Simulation summary

the Σ3 (11-1)/(-1-15)[1-10] asymmetric tilt grain boundary in diamond-cubic Ge by r²SCAN (remark: may depend on the cell's size) => radius of the largest interstitial hole, to the nearest nucleus 2.85 Å
asymmetric 52.2° grain boundary (3 -4 0)/(2 -11 10) (Σ75) in L12 Al3Sc by r²SCAN => radius of the largest interstitial hole, to the nearest nucleus 2.35 Å
the (11-21)[1-100] symmetric tilt grain boundary in hcp Hf by r²SCAN => radius of the largest interstitial hole, to the nearest nucleus 2.23 Å
Σ9(552)/(1̄1̄2)[11̄0] asymmetric tilt grain boundary of fcc aluminum by r²SCAN => radius of the largest interstitial hole, to the nearest nucleus 2.19 Å
Σ9(771)/(5̄5̄7)[11̄0] asymmetric tilt grain boundary of fcc iridium by r²SCAN (remark: may depend on the cell's size) => radius of the largest interstitial hole, to the nearest nucleus 2.15 Å
Σ41 (338)[1-10] symmetric tilt grain boundary in bcc Mo by r²SCAN => radius of the largest interstitial hole, to the nearest nucleus 2.20 Å
(323) twin boundary in θ-CuAl2 by r²SCAN => radius of the largest interstitial hole, to the nearest nucleus 2.07 Å
(221̄)/(001)[11̄0] asymmetric tilt CSL boundary (Σ = 3) in B1-phase TiC by r²SCAN => radius of the largest interstitial hole, to the nearest nucleus 1.97 Å